crystal; case; method; remark; defect-induced initial-state In 3d core-level shift for one atom 1.8 Å from the defect center [eV]; defect-induced initial-state Hf 4f core-level shift for one atom 2.3 Å from the defect center [eV]; defect-induced initial-state O 1s core-level shift for one atom 2.4 Å from the defect center [eV]; defect-induced initial-state In 3d core-level shift for one atom 2.4 Å from the defect center [eV]; defect-induced initial-state In 3d core-level shift for one atom 2.6 Å from the defect center [eV]; defect-induced initial-state O 1s core-level shift for one atom 2.6 Å from the defect center [eV]
amorphous HfO2 on amorphous In2O3; "O vacancy (charge 0; 1.3 Å into the amorphous In2O3 from the interface; nearest its centre are In at 1.8 Å, Hf at 2.3 Å and O at 2.4 Å) in a stack"; PBEsol on HSE06 geometries; "atoms' shifts narrowly missed their lab check; one small model of the interface"; 0.34; 0.22; 0.41; 0.42; 0.49; 0.32